First-principles data

## gallium phosphide
PBE0@PBE results
calculated E_gap: 2.9 eV
measured: band gap 2.26 eV (cubic, 300 K)